## BaSi₂ (P6/mmm)
DFT-r2SCAN results
energy of formation: -0.38 eV/atom
measured: BaSi2 (Pnma): formation enthalpy = -36.6 kcal/mol (298 K)

## FeRuLu₂Si₂ (P4̄m2)
PET-OMat-S (machine-learned potential) results
energy of formation: -0.71 eV/atom